Computed values

tetragonal Ag₄S₃ (I4₁/amd) was studied in r2SCAN meta-GGA, where its ρ equals 5.174 g/cm³, its mean nearest-neighbour (NN) spacing equals 2.385 Å, its a-axis length equals 7.265 Å, its cell length c equals 12.83 Å and its mean first-shell distance at the Ag site equals 2.424 Å. Within vdW-DF, tetragonal Rb₂SnClBr₅ (I4mm) is found to have an enthalpy of formation of -1.6 eV/atom. Within PET-OMat-S (machine-learned potential), monoclinic CoAg₂Sn₄ (C2/m) is found to have a polycrystalline shear modulus in the Voigt-Reuss-Hill approximation of 30.16 GPa, a Young's modulus (Voigt–Reuss–Hill average) of 79.16 GPa, a Voigt-Reuss-Hill Poisson ratio ν_VRH of 0.312, a polycrystalline longitudinal sound velocity of 3.670 km/s, a transverse sound velocity vt of the polycrystalline aggregate of 1.918 km/s and a Debye temperature from elastic constants of 229.1 K. Within DFT (PBEsol), hexagonal Au₃Cu (P6₃/mmc) is found to have an enthalpy of formation of 0.0 eV/atom. When Au3Cu (phase not stated) is measured, the formation enthalpy is -16.1 kJ/mol (298 K). Within DFT (PBEsol), tetragonal Ni₃Cd (I4/mmm) ((100)-layered antiferromagnetic order) is found to have an average volume per atom of 12 A^3/atom. Within SevenNet-l3i5 (machine-learned potential), hexagonal UAgSn (P6₃/mmc) (remark: without LO-TO splitting) is found to have a top zone-centre optical mode of 149 cm^-1. monoclinic C₂N₄O₄Se₃ (C2/c) (with the lattice vectors of C₂N₄O₄S₃) was studied in rVV10, where its calculated bandgap equals 0.8 eV. Within BLYP, orthorhombic In₄AlP₄Sb (Imm2) (biaxial ε∥ = +3%, (001) plane) is found to have a total energy per atom referenced to zero strain of 11.48 meV atom⁻¹ and an average in-plane stress (σxx + σyy)/2 (tensile > 0) of 2.146 GPa. L10 FeNi (P4/mmm) (-2.4% uniaxial strain along [001]) was studied in EAM (force field), where its total energy per atom referenced to zero strain equals 1.770 meV atom⁻¹ and its uniaxial normal stress (compression negative) equals -2.081 GPa. trigonal SrNiSO₆ (P312) (biaxial ε∥ = -0.5%, (0001) plane) was studied in HSE06 hybrid DFT, where its calculated direct gap Eg,dir equals 3.142 eV, its total energy per atom referenced to zero strain equals 0.626 meV atom⁻¹ and its average in-plane stress (σxx + σyy)/2 (tensile > 0) equals -1.838 GPa. SrZrO3 (Cmcm) (+3.6% shear strain between [100] and [001]) was studied in HSE06+BSE, where its real part of the complex refractive index at 589 nm with excitonic effects equals 2.167. AuAg2Sn2 (Pmma) (on the lattice of AuCo2Sn2) was studied in r2SCAN meta-GGA, where its mean nearest-neighbour (NN) spacing equals 2.630 Å and its mean first-shell distance at the Ag site equals 2.694 Å.